Computed values

Crystal & System & Functional & Remark & Net s spin on the atom (in its PAW sphere) [electrons] & Net p spin on the atom (in its PAW sphere) [electrons] & Net d spin on the atom (in its PAW sphere) [electrons] \\
\hline
amorphous InGaZnO4 of low density (4.75 g/cm³) & In atom (neighbours O at 2.07, 2.10, 2.14, 2.22 and 2.24 Å; nearest metal Zn at 3.17 Å; 4.54 Å from the defect) at an O vacancy (charge +1; the missing O was bonded to 2 In and 1 Ga; nearest metals Ga at 1.8 Å, In at 2.3 Å, In at 2.6 Å, Zn at 2.7 Å and Ga at 3.1 Å) & LAK on r2SCAN geometries & a learned potential made the glass; this form is never the stable one in HSE06 & 0.002 & 0.001 & 0.000 \\